Simulation summary

At the HSEsol level, LiCd2AlS4 [Pm] shows a magnetic moment of 0.00 μB/atom.

According to PBE, Fe3Pd [Pm-3n] has a magnetic moment of 2.16 μB/atom.